Simulation summary

Q: What does HSE06 give for B_i near the SiO2/Si3N4 interface (1.1 Å into the amorphous Si3N4 from interface 2, bonded to 1 N + 2 O at charge +3, bonded to 1 N + 1 O + 1 Si at charge -1) (remark: one site in one model; a metastable level; includes a wider rearrangement of the stack; not converged with the cell's size; this method missed its lab check)?
A: The transition level above valence band of amorphous Si3N4 (0/-1) is 1.05 eV, the transition level below conduction band of amorphous Si3N4 (0/-1) is 3.40 eV, the transition level above valence band of amorphous SiO2 (0/-1) is 3.38 eV and the transition level below conduction band of amorphous SiO2 (0/-1) is 4.09 eV.